When a 2D form of SnSSe (isotropic in-plane strain of +3%) is calculated with r²SCAN+D3(BJ), the calculated minimum direct band gap is 1.744 eV.